compound	space group	case	method	remark	E_form [eV]
NaBeP	P63/mmc	P_Be^×, 54-atom simulation cell, with respect to the elemental phases	PET-OMat-S (machine-learned potential)	-	1.45
Sn3Ge3Si	Imm2	Si_i^×, 28-atom simulation cell, with respect to the elemental phases	N12	doubtful: it includes the strain energy of another functional's geometry	1.80
Co5Ni4	I4/mmm	V_Co^× (next to 8 Co and 4 Ni), 27-atom supercell, Co-rich conditions	PET-OMat-S (machine-learned potential)	-	1.67
HfTi4C5	I4/mmm	neutral C vacancy (next to 4 Hf and 2 Ti), 50-atom cell, from the pure elements	r²SCAN	-	0.88
FePSe	P21/c	neutral P vacancy, 48-atom cell, from the pure elements	r2SCAN+rVV10	doubtful: it includes the strain energy of another functional's geometry	-2.23
ZrSb	Cmcm	V_Zr^× (10-fold site), 36-atom supercell, Sb-rich conditions	HSE06	doubtful: it includes the strain energy of another functional's geometry	1.73
WPt6Au	P4/mmm	Pt_W^×, 32-atom simulation cell, with respect to the elemental phases	PET-MAD-S 1.6 (machine-learned potential)	-	1.13
VW2CN2	P-6m2	v_V^×, 24-atom simulation cell, with respect to the elemental phases	BLYP	doubtful: it includes the strain energy of another functional's geometry	1.84